When the aqueous species MoO2(H2PO4)2(OH)(H2O)⁻ (distorted octahedral, singlet, ligand bound by 2 phosphoryl O, protonated at phosphoryl O ×4; ligand, in any protonation state: phosphate) is calculated with ωB97M-V/SMD//B3LYP-D4 with no outer waters, the lowest Wiberg bond order from Mo to the ligand's phosphoryl O is 0.27, the highest Wiberg bond order from Mo to the ligand's phosphoryl O is 0.48, the min. WBI(Mo=O) is 1.74, the largest Mo=O Wiberg bond index is 1.76, the WBI of the Mo–O(hydroxide) bond is 0.77 and the Mo–O(water) Wiberg bond order is 0.17.